Simulation summary

When a Co_Al center in 2H-AlN (net spin 3 μB at charge -1 and 2 μB at charge -2) is calculated with r2SCAN meta-GGA (remark: such values missed their lab check), the reorganisation energy λ for q = -1, starting at the q = -2 equilibrium geometry is 0.69 eV, the Huang–Rhys factor in charge state -1, starting from the geometry of charge state -2 is 11, the effective mode energy in charge state -1, one-dimensional -1/-2 configuration coordinate is 50 meV, the reorganisation energy λ for q = -2, starting at the q = -1 equilibrium geometry is 0.58 eV, the Huang–Rhys factor in charge state -2, starting from the geometry of charge state -1 is 11 and the effective mode energy in charge state -2, one-dimensional -1/-2 configuration coordinate is 43 meV. We ran DD-r2SCAN on S on C's site next to interstitial C in 4H-SiC (P63mc) (on the hexagonal site of C, net spin 1 μB at charge +1 and 0 μB at charge 0, in a metastable form at charge +1) (remark: it has rearranged away from the named sites; such values missed their lab check) and found that its reorganisation energy λ for q = +1, starting at the q = 0 equilibrium geometry is 0.71 eV and its reorganisation energy λ for q = 0, starting at the q = +1 equilibrium geometry is 0.96 eV.